Calculated properties

h-BN (space group P63/mmc), C on N's site next to C on N's site, at the measured lattice, charge -1, spin 1/2, about C2v symmetry, nucleus: B with 2 N at 1.45 to 1.46 Å and 1 C at 1.48 Å, 1.48 Å from the atom with the most spin, mean of 2 alike
functional: DD-PBE0 on HSE06 geometries
isotropic ¹¹B hyperfine coupling constant: -10.6 MHz
dipolar hyperfine coupling T of ¹¹B (A∥ = a_iso + 2T): -1.91 MHz
C_Q(¹¹B): 4.07 MHz
local spin population from Voronoi analysis: 0.040 electrons

cubic diamond (C), pair made of substitutional Al and substitutional B, charge -1, spin 1/2, about C3v symmetry, nucleus: B with 3 C at 1.54 Å and 1 Al at 1.86 Å, part of the defect and with the most spin
functional: PBEsol on HSE06 geometries
isotropic ¹¹B hyperfine coupling constant: 21.7 MHz
dipolar hyperfine coupling T of ¹¹B (A∥ = a_iso + 2T): 38.7 MHz
C_Q(¹¹B): 1.08 MHz
local spin population from Voronoi analysis: 0.421 electrons

Si2N2O (space group Cmc21), B on Si's site next to P on Si's site, charge -1, spin 1/2, about C1 symmetry, nucleus: B with 1 O at 1.47 Å and 3 N at 1.57 to 1.59 Å, part of the defect, 3.03 Å from the atom with the most spin
functional: PBEsol on HSE06 geometries
remark: this charge is never the stable one
isotropic ¹¹B hyperfine coupling constant: 69.6 MHz
dipolar hyperfine coupling T of ¹¹B (A∥ = a_iso + 2T): 5.97 MHz
C_Q(¹¹B): -0.24 MHz
local spin population from Voronoi analysis: 0.056 electrons

GaN, pair made of a B dopant on a Ga site and a Sc dopant on a Ga site, charge +1, spin 1/2, about Cs symmetry, nucleus: B with 3 N at 1.49 to 1.53 Å, part of the defect, 2.82 Å from the atom with the most spin
functional: HSE06
remark: in a test radical the isotropic part was over 25% off the all-electron value
isotropic ¹¹B hyperfine coupling constant: -0.27 MHz
dipolar hyperfine coupling T of ¹¹B (A∥ = a_iso + 2T): 0.65 MHz